Computed values

Q: What does r2SCAN+rVV10 give for the reaction O-H* + O-Ti(C5Me5)(OMe)2* → (O)2Ti(C5Me5)(OMe)* + MeOH (later ligand exchange; following O-H* + Ti(C5Me5)(OMe)3 → O-Ti(C5Me5)(OMe)2* + MeOH; the grafted Ti is bonded to one O of the surface) on amorphous SiO2 with 4.1 × 10¹⁴ OH groups/cm² (1.45 nm² cell) (remark: may be largely strain; one patch of a glass that a learned potential made)?
A: The length of the new Ti-O bond in the product is 1.91 Å.

Q: What does r²SCAN give for cleavage on the (111) plane of titanium disilicide [Fddd] (C54 structure, axes b < a < c, cut between atomic planes 0.93 Å apart, with Si outermost on both sides) (remark: r2SCAN probably overstates the clean faces' magnetism)?
A: The rigid separation energy (at a rigid opening of 1.4 Å) is 3.178 J/m², the rigid separation energy (at a rigid opening of 1.9 Å) is 3.789 J/m², the rigid separation energy (at a rigid opening of 2.6 Å) is 4.145 J/m², the rigid separation energy (at a rigid opening of 3.6 Å) is 4.306 J/m² and the rigid separation energy (rigidly separated, far apart) is 4.375 J/m².

Task: estimate the GGA-PBEsol result for rutile TiO2 with 1 Ti replaced by Bi and 1 by Ta in a supercell of 16 formula units (lowest arrangement found, stress-free, space group P1, the ideal rutile cell's axes a ≤ b, single domain at 0 K and fixed strain) (remark: the same calculation in r2SCAN+rVV10 missed its lab check; the rutile cell can't hold a distortion that may lower it; a very soft mode makes the permittivity uncertain along one axis; functionals disagree on how polar it is; the cell is polar, so this may be a frozen ferroelectric's response; undoped rutile TiO2 comes out much too soft).
Answer: mean static permittivity 321, static permittivity along a 181, static permittivity along b 170 and static permittivity along c 610

Q: What does r²SCAN give for one Ir atom incorporated in the a-SiC:H network with 42% H (charge -1, mean over cells' lowest sites) (remark: this method missed its lab check; the glass is a bond-switching model)?
A: The distance from Ir to its nearest atom is 1.96 Å.

Q: What does B3LYP-D4/C-PCM give for the intermediate in the aqueous oxidation of the Si-Si bond of Si(OH)3-SiH2F (a cluster model of silicon) by HO2⁻ (3 further explicit waters, etchant at 1 mol/L, multistep oxidation; at this point: with the bond whole)?
A: The Si-Si distance (bond to the leaving group) is 2.352 Å.

Task: estimate the LAK ΔSCF on r2SCAN geometries result for an O atom (neighbours Ga at 1.78 Å (which has 4 O), Ga at 1.83 Å (5 O)) in amorphous Ga2O3 (defect-free, quenched sample 7) (remark: not checked against measurements; a learned potential made the glass).
Answer: core-level O 1s binding-energy shift (relative to its element's mean in the defect-free film) -0.36 eV

Q: What does transition-state theory with Eckart tunneling on PBE0-D3(BJ)//ωB97X-D3(BJ) give for the gas-phase silylation Pt(MeCp)(CH3)3 + SiHCl3 → Pt(SiCl3)(MeCp)(CH3)2 + CH4 (remark: not checked against measurements; part of the path wasn't followed, so the barrier may be higher)?
A: The log10 of the rate constant in cm³ molecule⁻¹ s⁻¹ (100 °C, high-pressure limit) is -30.9, the log10 of the rate constant in cm³ molecule⁻¹ s⁻¹ (200 °C, high-pressure limit) is -27.6, the log10 of the rate constant in cm³ molecule⁻¹ s⁻¹ (300 °C, high-pressure limit) is -25.5 and the log10 of the rate constant in cm³ molecule⁻¹ s⁻¹ (400 °C, high-pressure limit) is -23.9.

Q: What does PBEsol on HSE06 geometries give for Se on C's site in 4H-SiC [P63mc] (4H polytype, charge +1, spin 1/2, on the hexagonal site of C, about Cs symmetry, nucleus: C with 4 Si at 1.87 to 1.89 Å, 3.17 Å from the atom with the most spin) (remark: rough, as it's sensitive to the k-mesh)?
A: The isotropic ¹³C hyperfine coupling a is 18.7 MHz and the axial ¹³C hyperfine coupling b (A∥ = a + 2b) is 1.23 MHz.